NbWMo2Se8 (niobium tungsten molybdenum selenide) [P-6m2, hexagonal], +0.75% uniaxial strain along [1-100] by GFN1-xTB (tight binding) (remark: doubtful: it relaxed to a cell whose proportions differ from the given one's by over 8%) => density of states N(E) averaged over approximately E_F ± 0.4 eV 0.335 states/eV per atom, energy relative to the unstrained structure 0.446 meV atom⁻¹, tension-positive uniaxial stress 0.920 GPa
YTiZr2 [P3m1], -1.5% biaxial strain in the (0001) plane, other dimensions held by r²SCAN => density of states N(E) averaged over approximately E_F ± 0.4 eV 1.125 states/eV per atom
Co3TiSi8 (cobalt titanium silicide) [Cmmm, orthorhombic], at 4 GPa by GGA-PBE => density of states N(E) averaged over approximately E_F ± 0.4 eV 0.375 states/eV per atom
TiTaNiAl9 intermetallic [Fmm2, orthorhombic] by GGA-PBEsol => density of states N(E) averaged over approximately E_F ± 0.4 eV 0.493 states/eV per atom
TaMo2N3 (tantalum molybdenum nitride) [P-3m1, trigonal], +1.5% biaxial strain in the (10-10) plane, other dimensions held by r²SCAN => density of states N(E) averaged over approximately E_F ± 0.4 eV 0.419 states/eV per atom
LiMg6MnO8 (lithium magnesium manganese oxide) [P4/mmm, tetragonal] by rev-vdW-DF2 => density of states N(E) averaged over approximately E_F ± 0.4 eV 0.050 states/eV per atom, largest atomic spin magnetic moment 3.602 μ_B
LaSi2 (lanthanum silicide) [P4132, cubic], on the lattice of SrSi2 by r²SCAN => density of states N(E) averaged over approximately E_F ± 0.4 eV 0.713 states/eV per atom, stiffness matrix element C11 -64.14 GPa, stiffness matrix element C12 130.9 GPa, stiffness matrix element C44 14.08 GPa
Pb2SnSe3 (lead tin selenide) [Pmmm, orthorhombic], at 4.5 GPa by GGA-PBE => density of states N(E) averaged over approximately E_F ± 0.4 eV 0.390 states/eV per atom
TiPdTe4 (titanium palladium telluride) [P2/m, monoclinic] by r²SCAN+rVV10 => density of states N(E) averaged over approximately E_F ± 0.4 eV 0.533 states/eV per atom
InCu3O2 (indium copper oxide) [Pmma, orthorhombic] by optB88-vdW => density of states N(E) averaged over approximately E_F ± 0.4 eV 0.138 states/eV per atom
Fe7NiB4 (iron nickel boride) [Amm2, orthorhombic], at 10 GPa by GGA-PBEsol => density of states N(E) averaged over approximately E_F ± 0.4 eV 0.817 states/eV per atom, degree of spin polarisation around E_F -13.48 %, largest atomic spin magnetic moment 1.911 μ_B
PtAgAu2 intermetallic [P2/m, monoclinic] by rSCAN => density of states N(E) averaged over approximately E_F ± 0.4 eV 0.349 states/eV per atom
Nb3TaO8 (niobium tantalum oxide) [Cmmm, orthorhombic] by GGA-PBEsol => density of states N(E) averaged over approximately E_F ± 0.4 eV 0.462 states/eV per atom
CrTaTe4 (chromium tantalum telluride) [P2/m, monoclinic], no spin by r²SCAN+rVV10 => density of states N(E) averaged over approximately E_F ± 0.4 eV 0.743 states/eV per atom
W2V2S5Te3 [Cm, monoclinic], +2.4% biaxial strain in the (100) plane by r²SCAN+D3(BJ) => density of states N(E) averaged over approximately E_F ± 0.4 eV 0.397 states/eV per atom, energy relative to the unstrained structure 13.79 meV atom⁻¹, average in-plane stress (tensile positive) 4.575 GPa
MnHg intermetallic [Pm-3m, cubic] by LDA => density of states N(E) averaged over approximately E_F ± 0.4 eV 0.682 states/eV per atom, largest atomic spin magnetic moment 3.339 μ_B; vs measured: ordered moment = 3.7 μB (powder, for Mn, neutron diffraction)
La5Pb3 intermetallic [P63/mcm, hexagonal], on the lattice of La5Sn3 by GGA-PBEsol => density of states N(E) averaged over approximately E_F ± 0.4 eV 1.086 states/eV per atom
CoNi3Si8 (cobalt nickel silicide) [Pmmm, orthorhombic], +2% biaxial strain in the (001) plane, other dimensions held by vdW-DF2 => density of states N(E) averaged over approximately E_F ± 0.4 eV 0.239 states/eV per atom
PbSi2S [Cm, monoclinic], at 4.5 GPa by LDA (remark: doubtful) => density of states N(E) averaged over approximately E_F ± 0.4 eV 0.284 states/eV per atom
TaW2Mo2C5 [P3m1], P3m1 order with 20% unlike pairs by GGA-PBEsol => density of states N(E) averaged over approximately E_F ± 0.4 eV 0.293 states/eV per atom
HfNb3N4 (hafnium niobium nitride) [Cm, monoclinic] by GGA-PBE => density of states N(E) averaged over approximately E_F ± 0.4 eV 0.321 states/eV per atom
HfZr2SiS8 [Pmm2, orthorhombic], on the lattice of HfZr2TiS8 by GGA-PBE => density of states N(E) averaged over approximately E_F ± 0.4 eV 0.333 states/eV per atom
HfZrN2 (hafnium zirconium nitride) [P-3m1, trigonal] by GGA-PBE => density of states N(E) averaged over approximately E_F ± 0.4 eV 0.253 states/eV per atom
Ni7AuIn4 intermetallic [P-6m2, hexagonal], at 8 GPa by LAK => density of states N(E) averaged over approximately E_F ± 0.4 eV 0.592 states/eV per atom
TaNb7C8 (tantalum niobium carbide) [Fmm2, orthorhombic], on the lattice of TaNb7N8 by GGA-PBEsol => density of states N(E) averaged over approximately E_F ± 0.4 eV 0.694 states/eV per atom
TaWMo2Se8 (tantalum tungsten molybdenum selenide) [Pmm2, orthorhombic], +3% biaxial strain in the (010) plane by LDA (remark: doubtful) => density of states N(E) averaged over approximately E_F ± 0.4 eV 0.260 states/eV per atom
Nb2W2Se7Te [Cm, monoclinic] by PBE+D3(BJ) (remark: doubtful) => density of states N(E) averaged over approximately E_F ± 0.4 eV 0.466 states/eV per atom
MoTiSe3Te [P21/m, monoclinic], on the lattice of HfTiSe3Te by r²SCAN+rVV10 => density of states N(E) averaged over approximately E_F ± 0.4 eV 0.371 states/eV per atom
Si3C2Ge [P3m1, trigonal] by LDA => density of states N(E) averaged over approximately E_F ± 0.4 eV 0.141 states/eV per atom
L12 ZnPt3 [Pm-3m] by r²SCAN => density of states N(E) averaged over approximately E_F ± 0.4 eV 0.765 states/eV per atom
Si3As4 [Fd-3m, cubic] by r²SCAN (remark: doubtful) => density of states N(E) averaged over approximately E_F ± 0.4 eV 0.371 states/eV per atom
Ta2NbTiN4 (tantalum niobium titanium nitride) [P3m1, trigonal] by r²SCAN+SOC => density of states N(E) averaged over approximately E_F ± 0.4 eV 0.291 states/eV per atom